Calculations on the etch step (*N)2(*NH)Si(NH2) + HF(g) + HF(g) → (*N)2SiF(NH2)···*NH2 + HF(g) (HF adding across the Si-N back bond (to *NH), with a second HF as the proton's relay) on amorphous Si3N4 with 4.3 NH2 and 4.3 NH per nm² (at the Si that starts bonded to N at 1.71, N at 1.71, N at 1.81 and N at 1.85 Å, 1.16 nm² cell) with r2SCAN+rVV10 (remark: this method missed its lab check on barriers; a higher saddle may lie on the way; a proton is already shared or passed in the adsorbed state; its edge-sharing tetrahedra may be unusually reactive; one patch of a glass that a learned potential made; one site of one small amorphous model; other bonds change too; the saddle covers only a later part of the step; the surface is metastable, as it has a lower form) yield an Ea (from the adsorbed state) of 1.15 eV. With RPBE//r2SCAN+rVV10, we obtain for the reaction AlCH3(g) + H* → AlH(CH3)* (insertion in a surface bond) at a surface Si atom on H-saturated 3C-SiC(001) (2×1) surface (1.52 nm² cell) (remark: not checked against measurements) an Ea from the adsorbed state of 0.70 eV, a transition-state energy relative to the separated reactants of 0.72 eV and a ΔE‡_rev of 1.85 eV. With r2SCAN+rVV10, we obtain for the ligand transfer F* + AlCl(CH3)2 → CH3* + AlFCl(CH3), which hands CH3 to a top Zr atom (originally bonded to 6 F; already with 1 CH3 in place of as many F) on β-ZrF4 (100) facet (1.54 nm² cell) (remark: this method missed its lab check on barriers; a barrierless path may exist; a higher saddle may lie on the way; a lower path may exist; the barrier may be largely the molecule's release from another site) an Ea from the adsorbed state of 1.07 eV, a transition-state energy relative to the separated reactants of -0.70 eV and an ETS − E_products(ads) of 0.19 eV. Calculations on the etch step *Al + *NH2 + HCl(g) → *Al-Cl + NH3(g) (HCl turning NH2 into NH3; once the site has reacted with 1 HCl) on AlN(10-10) surface with one NH2 on every surface Al atom and one H on every surface N atom (0.93 nm² cell) with RPBE//r2SCAN+rVV10 (remark: not checked against measurements; includes the relief of any strain from the step before; no saddle was found) yield an Ea (from the adsorbed state) of 3.47 eV. Calculations on the reaction Si-O + NH3 → Si-NH2 + H-O of one molecule with one Si-O bond in SiO2 (amorphous, densified) (at one 1.62 Å bond picked as typical, with the attacked Si bonded to 4 O, and the leaving O to 2 Si at an angle of 125° to the bond) with r2SCAN on r2SCAN+rVV10 geometries (remark: barely checked against measurements; the glass is a bond-switching model; other bonds change too; probably about 0.2 eV too low, to judge by coupled cluster on molecules; includes the molecule's move from another atom, where it may react more easily; a higher saddle may lie on the way) yield an ETS − E(lowest state of the molecule beside the bond) of 1.55 eV. Calculations on the reaction AlMe3 → AlMe2* + Me* (dissociative adsorption) on bare Pd(111) (1.05 nm² cell) with rev-vdW-DF2//r2SCAN+rVV10 (remark: r2SCAN+rVV10 missed its lab check on barriers; its electronic state is in doubt) yield an Ea from the adsorbed state of 0.04 eV, a transition-state energy relative to the separated reactants of -1.92 eV and a ΔE‡_rev of 0.30 eV. Calculations on the reaction O-AlCl2* + H2O → O-AlCl(OH)* + HCl (co-reactant's ligand exchange; following O-H* + AlCl3 → O-AlCl2* + HCl; the grafted Al is bonded to one O and one OH of the surface) on hydroxylated (0001) surface of hexagonal La2O3 with 10.0 OH groups per nm² (1.20 nm² cell) with rev-vdW-DF2//r2SCAN+rVV10 (remark: r2SCAN+rVV10 missed its lab check on barriers; other bonds change too; the barrier may be largely the molecule's release from another site; the products lie above the transition state; the saddle covers only part of the step; the saddle may be that of another motion) yield an Ea from the adsorbed state of 0.84 eV, a transition-state energy relative to the separated reactants of 0.08 eV and an overall energy barrier including desorption (largest rise from any state to a later one) of 1.72 eV. Calculations on the reaction Si-O + H2 → Si-H + H-O of one molecule with one Si-O bond in La2Si2O7 in the amorphous state (at one 1.63 Å bond picked for a low transition state, with the attacked Si bonded to 4 O, and the leaving O to 1 Si and 2 La at angles of 99° and 124° to the bond) with r2SCAN on r2SCAN+rVV10 geometries (remark: barely checked against measurements; a learned potential made the glass; other bonds change too; probably about 0.2 eV too low, to judge by coupled cluster on molecules; the search is unsure in glasses with a metal; the highest of 2 saddles; includes the molecule's move from another atom, where it may react more easily; a higher saddle may lie on the way) yield an ETS − E(lowest state of the molecule beside the bond) of 0.78 eV. Calculations on the reaction SiMe3(NMe2) → SiMe3* + NMe2* (dissociative adsorption) on bare Ni(111) (0.83 nm² cell) with rev-vdW-DF2//r2SCAN+rVV10 (remark: r2SCAN+rVV10 missed its lab check on barriers; a lower path may exist; other bonds change too; the saddle covers only part of the step; the saddle may be that of another motion) yield an Ea from the adsorbed state of 0.97 eV, a transition-state energy relative to the separated reactants of 0.03 eV, a ΔE‡_rev of 0.94 eV and an effective energy barrier (largest climb from any state to any later state on the path) of 0.97 eV. With r2SCAN+rVV10, we obtain for the etch step (*Si)2(*SiH)Si• + CCl4(g) → (*Si)2(*SiH)SiCl + CCl3(g) (the dangling bond taking Cl from CCl4) on Si(100)-(2×1), with one H on each dimer atom (1.18 nm² cell) (remark: this method missed its lab check on barriers; no saddle was found; semilocal DFT tends to lower or remove radicals' barriers; the barrier from the intact adsorbed state is unknown) an activation energy Ea referenced to the path's starting point of 0.00 eV and an overall energy barrier (largest increase from any state to a subsequent one, including desorption) of 0.21 eV. With r2SCAN+rVV10, we obtain for the reaction O-Ti(OiPr)3* + H2O → O-Ti(OH)(OiPr)2* + iPrOH (co-reactant's ligand exchange; following O-H* + Ti(OiPr)4 → O-Ti(OiPr)3* + iPrOH; the grafted Ti is bonded to two O and one OH of the surface) on amorphous Ta2O5 with 4.7×10¹⁴ OH/cm² (1.27 nm² cell) (remark: this method missed its lab check on barriers; one patch of a glass that a learned potential made; the barrier may be largely the molecule's release from another site) an Ea from the adsorbed state of 0.92 eV, a transition-state energy relative to the separated reactants of 0.18 eV and a barrier for the back reaction of the adsorbed products of 0.04 eV. Calculations on the reaction Ga(C2H5)3(g) → Ga(C2H5)2* + C2H5* (dissociative adsorption; Ga(C2H5)2 goes to the As atom and C2H5 to the Al atom) at two bonded surface atoms (bare Al and bare As) on AlAs(110) clean surface (1.36 nm² cell) with RPBE//r2SCAN+rVV10 (remark: r2SCAN+rVV10 missed its lab check on barriers; a lower path may exist) yield an Ea from the adsorbed state of -0.07 eV, a transition-state energy relative to the separated reactants of -0.02 eV, a ΔE‡_rev of 0.31 eV and an effective energy barrier (largest climb from any state to any later state on the path) of 0.04 eV. Calculations on the reaction Ge-Se + HF → Ge-F + H-Se of one molecule with one Ge-Se bond in GeSe2 in the amorphous state (at one 2.41 Å bond picked as typical, with the attacked Ge bonded to 4 Se, and the leaving Se to 2 Ge at an angle of 103° to the bond) with r2SCAN+rVV10 (remark: barely checked against measurements; a learned potential made the glass; probably about 0.2 eV too low, to judge by coupled cluster on molecules; a higher saddle may lie on the way) yield an ETS − E(lowest state of the molecule beside the bond) of 1.25 eV. Calculations on the etch step (*C)2(*CH)CH + Cl(g) → (*C)2(*CH)C• + HCl(g) (Cl• taking H) on diamond(100)-(2×1), with one H on each dimer atom (1.01 nm² cell) with HSE06-D3(BJ)//r2SCAN+rVV10 with a ωB97M-V cluster correction (remark: r2SCAN+rVV10 missed its lab check on barriers; no saddle was found; semilocal DFT tends to lower or remove radicals' barriers; the gas has taken charge in one state, which semilocal DFT tends to put too low) yield an Ea from the adsorbed state of 0.70 eV. With r2SCAN+rVV10, we obtain for the ligand transfer O* + TiF4 → O-TiF3* + F*, which hands F to a top Ga atom (originally bonded to 3 O) on bare β-Ga2O3(010) (1.37 nm² cell) (remark: not checked against measurements; a higher saddle may lie on the way; the saddle may be that of another motion; the surface is metastable, as it has a lower form) an Ea from the adsorbed state of 0.02 eV, a transition-state energy relative to the separated reactants of -3.14 eV and an activation barrier in the reverse direction of 0.05 eV. With rev-vdW-DF2//r2SCAN+rVV10, we obtain for the ligand transfer F* + HBr → Br* + HF, which hands Br to a top Ca atom (originally bonded to 7 F) on CaF2(111) surface (1.52 nm² cell) (remark: r2SCAN+rVV10 missed its lab check on barriers; a barrierless path may exist; a higher saddle may lie on the way; the saddle covers only a later part of the step) an energy barrier from the start of the reaction path of 0.10 eV and a transition-state energy relative to the separated reactants of -0.21 eV. With PBE0-D3(BJ) on r2SCAN+rVV10 geometries, we obtain for the reaction Al-O + H2 → Al-H + H-O of one molecule with one Al-O bond in LaAlO3 in the amorphous state (at one 1.76 Å bond picked as typical, with the attacked Al bonded to 4 O, and the leaving O to 2 Al and 1 La at angles of 113° and 125° to the bond) (remark: barely checked against measurements; a learned potential made the glass; other bonds change too; probably about 0.2 eV too low, to judge by coupled cluster on molecules; the search is unsure in glasses with a metal; includes the molecule's move from another atom, where it may react more easily; the attacked bond doesn't fully break) an ETS − E(lowest state of the molecule beside the bond) of 1.14 eV. Calculations on the reaction GeCl3* + H* → GeCl2* + HCl(g) (elimination from an adsorbed fragment; the group's Cl leaves with the other site's H, and its Ge atom bonds to that site) at two bonded surface atoms (Ge-GeCl3 and Ge-H) on otherwise H-covered Si(110) (1.25 nm² cell) with HSE06-D3(BJ)//r2SCAN+rVV10 with a CCSD(T) cluster correction (remark: not checked against measurements; the saddle may be that of another motion) yield a barrier height ΔE‡ of 2.19 eV, a transition-state energy relative to the adsorbed products of 0.31 eV and an overall energy barrier including desorption (largest rise from any state to a subsequent one) of 2.19 eV. With r2SCAN+rVV10, we obtain for the reaction Si-H + HBr → Si-Br + H2 of one molecule with one Si-H bond in silicon (amorphous, hydrogenated, 10 at.% H, cell formula H12Si108) (at one 1.5 Å bond picked as typical, with the attacked Si bonded to H at 1.50, Si at 2.38, Si at 2.39 and Si at 2.41 Å, and the leaving H to 1 Si) (remark: barely checked against measurements; a learned potential made the glass; probably about 0.2 eV too low, to judge by coupled cluster on molecules) an ETS − E(lowest state of the molecule beside the bond) of 0.16 eV. Calculations on the etch step CF4(g) → CF3 (near the surface, with no covalent bond to it) + F (on 1 Ti) (CF4 breaking its C-F bond) on bare TiC(100) surface (1.21 nm² cell) with r2SCAN+rVV10 (remark: not checked against measurements) yield an Ea from the adsorbed state of 1.74 eV, a transition-state energy relative to the separated reactants of 1.46 eV, an activation barrier in the reverse direction of 0.46 eV and an overall activation barrier (maximum energy increase from any state to a subsequent one) of 1.74 eV. Calculations on the etch step (*Ge)2(*GeI)GeI + I2(g) → (*Ge)(*GeI)GeI2 + *GeI (I2 breaking the Ge-Ge back bond) on I-Ge(100) surface (2×1, 1 I on each dimer atom) (1.28 nm² cell) with rev-vdW-DF2//r2SCAN+rVV10 (remark: r2SCAN+rVV10 missed its lab check on barriers; a barrierless path may exist; a higher saddle may lie on the way; a lower path may exist; the saddle may be that of another motion) yield an Ea (from the adsorbed state) of 1.61 eV, a transition-state energy relative to the separated reactants of 1.24 eV, a backward activation energy Ea,b of 0.28 eV and an overall reaction barrier, taken as the greatest climb from any state to one after it of 1.61 eV. With rev-vdW-DF2//r2SCAN+rVV10, we obtain for the reaction AlMe2(OiPr) → AlMe(OiPr)* + Me* (dissociative adsorption) on anatase TiO2(101) without adsorbates (1.16 nm² cell) (remark: r2SCAN+rVV10 missed its lab check on barriers; a lower path may exist) an activation energy Ea measured from the adsorbed state of 0.81 eV, a transition-state energy relative to the separated reactants of -1.53 eV and a barrier ΔE‡ to the back reaction of 0.94 eV. With HSE06-D3(BJ)//r2SCAN+rVV10, we obtain for the etch step *Sn + *OH + HCl(g) + H2O(g) → *Sn-Cl + H2O(g) + H2O(g) (HCl turning OH into H2O, with H2O as the proton's relay) on hydroxylated rutile SnO2(110), with 4.7 terminal OH and 4.7 bridging OH per nm² (1.29 nm² cell) (remark: not checked against measurements; a barrierless path may exist; may be too low, as electrons may enter the slab's coarsely sampled conduction band; sensitive to the slab's thickness) an Ea from an intermediate of 0.62 eV. With r2SCAN+rVV10, we obtain for the ligand transfer F* + SiFCl3 → Cl* + SiF2Cl2, which hands Cl to a top Al atom (originally bonded to 3 O and 3 F) on fluorinated α-Al2O3(0001), with 15.3 F per nm² (1.37 nm² cell) (remark: this method missed its lab check on barriers; a surface atom is also pulled from its site) an Ea from the adsorbed state of 3.19 eV, a transition-state energy relative to the separated reactants of 2.88 eV, an ETS − E_products(ads) of 1.04 eV and an overall barrier including desorption (largest rise from any state to a later one) of 3.19 eV.